Within CCSD(T)//ωB97X-D3(BJ), the gas-phase dissociative electron attachment e⁻ + SnMeBr2 → SnMeBr + Br⁻ (remark: not checked against measurements) is found to have a thermochemical threshold at 0 K of -1.33 eV.

the gas-phase dissociative ionization e⁻ + GaH2Et → GaHEt + H⁺ + 2 e⁻ was studied in CCSD(T)//ωB97X-D3(BJ) (remark: not checked against measurements), where its thermochemical threshold at 0 K equals 17.03 eV.

the gas-phase dissociative ionization e⁻ + GeMe3(CH2Ph) → GeMe3⁺ + CH2Ph + 2 e⁻ was studied in PBE0-D3(BJ)//ωB97X-D3(BJ) (remark: not checked against measurements), where its thermochemical threshold at 0 K equals 9.13 eV.

Within PBE0-D3(BJ)//ωB97X-D3(BJ), the gas-phase DEA channel SbH2(CH=CH2) + e⁻ → SbH2⁻ + C2H3 (remark: not checked against measurements) is found to have a thermochemical threshold at 0 K of 1.38 eV.

the gas-phase dissociative electron attachment e⁻ + GaH2(NHMe) → GaH2⁻ + NHMe was studied in ωB97M-V//ωB97X-D3(BJ) (remark: not checked against measurements), where its thermochemical threshold at 0 K equals 2.47 eV.

Within ωB97M-V//ωB97X-D3(BJ), the gas-phase dissociative electron attachment e⁻ + Mo(NtBu)2Br → Mo(NtBu)2⁻ + Br (remark: not checked against measurements) is found to have a thermochemical threshold at 0 K of 2.68 eV.

the gas-phase ion-pair formation e⁻ + MoH2F3 → MoH2F2⁺ (rearranged) + F⁻ + e⁻ was studied in ωB97M-V//ωB97X-D3(BJ) (remark: not checked against measurements), where its thermochemical threshold at 0 K equals 9.86 eV.

Within PBE0-D3(BJ)//ωB97X-D3(BJ), the gas-phase dissociative electron attachment e⁻ + Mo(CO)5(PMe3) → Mo(CO)4(PMe3)⁻ + CO (remark: not checked against measurements) is found to have a thermochemical threshold at 0 K of 0.39 eV.

Within PBE0-D3(BJ)//ωB97X-D3(BJ), the reaction SiFBrI2(g) + e⁻ → SiFI2⁺(g) + Br⁻(g) + e⁻ (remark: not checked against measurements) is found to have a thermochemical threshold at 0 K of 8.10 eV.

the gas-phase dissociative electron attachment e⁻ + Mo(iPrCp)H2 → MoH2 + iPrCp⁻ was studied in PBE0-D3(BJ)//ωB97X-D3(BJ) (remark: not checked against measurements), where its thermochemical threshold at 0 K equals 1.72 eV.

electron-impact dissociative attachment of TaH2F gas forming TaHF and H⁻ was studied in r2SCAN-D4//ωB97X-D3(BJ) (remark: not checked against measurements; a ground state's spin is unsure), where its thermochemical threshold at 0 K equals 2.60 eV.

Within r2SCAN-D4//ωB97X-D3(BJ), the gas-phase dissociative ionization e⁻ + CF → C + F⁺ + 2 e⁻ (remark: not checked against measurements) is found to have a thermochemical threshold at 0 K of 23.27 eV.

Within CCSD(T)//ωB97X-D3(BJ), the reaction SnF(OH)3(g) + e⁻ → SnF(OH)2(g) + OH⁺(g) + 2e⁻ (remark: not checked against measurements) is found to have a thermochemical threshold at 0 K of 16.77 eV.

the InCl(OH)⁺ + OH⁻ channel in the electron-impact ion-pair dissociation of gas-phase InCl(OH)2 was studied in PBE0-D3(BJ)//ωB97X-D3(BJ) (remark: not checked against measurements), where its thermochemical threshold at 0 K equals 9.70 eV.

Within CCSD(T)//ωB97X-D3(BJ), the gas-phase dissociative ionization e⁻ + SbEtCl2 → SbEtCl⁺ + Cl + 2 e⁻ (remark: not checked against measurements) is found to have a thermochemical threshold at 0 K of 11.28 eV.

the gas-phase dissociative electron attachment e⁻ + Me2NNH2 → CH3NNH2⁻ + CH3 (parent molecule: 1,1-dimethylhydrazine) was studied in r2SCAN-D4//ωB97X-D3(BJ) (remark: not checked against measurements), where its thermochemical threshold at 0 K equals 2.51 eV.

the reaction TeH(CF3)(g) + e⁻ → Te(CF3)⁺(g) + H(g) + 2e⁻ was studied in B2GP-PLYP-D3(BJ)//ωB97X-D3(BJ) (remark: not checked against measurements), where its thermochemical threshold at 0 K equals 11.85 eV.

the reaction CrF4(g) + e⁻ → CrF3⁺(g) + F(g) + 2e⁻ was studied in ωB97M-V//ωB97X-D3(BJ) (remark: not checked against measurements), where its thermochemical threshold at 0 K equals 15.14 eV.

the gas-phase dissociative ionization e⁻ + GaOF → GaF + O⁺ + 2 e⁻ was studied in PBE0-D3(BJ)//ωB97X-D3(BJ) (remark: not checked against measurements), where its thermochemical threshold at 0 K equals 16.52 eV.

Within ωB97M-V//ωB97X-D3(BJ), the reaction CrOF4(g) + e⁻ → CrOF3⁺(g) + F(g) + 2e⁻ (remark: not checked against measurements) is found to have a thermochemical threshold at 0 K of 12.92 eV.

Within r2SCAN-D4//ωB97X-D3(BJ), dissociative electron attachment to gas-phase RhH(CO)2 yielding Rh(CO)2⁻ + H (remark: not checked against measurements) is found to have a thermochemical threshold at 0 K of 0.64 eV.

the reaction POF3(g) + e⁻ → PF3⁺(g) + O⁻(g) + e⁻ was studied in r2SCAN-D4//ωB97X-D3(BJ) (remark: not checked against measurements), where its thermochemical threshold at 0 K equals 15.21 eV.

Within ωB97M-V//ωB97X-D3(BJ), electron-impact dissociative attachment of CHClBr2 gas forming CClBr2 and H⁻ (remark: not checked against measurements) is found to have a thermochemical threshold at 0 K of 3.20 eV.

Within r2SCAN-D4//ωB97X-D3(BJ), the reaction GeF2Br(g) + e⁻ → GeF2⁺(g) + Br⁻(g) + e⁻ (remark: not checked against measurements) is found to have a thermochemical threshold at 0 K of 9.40 eV.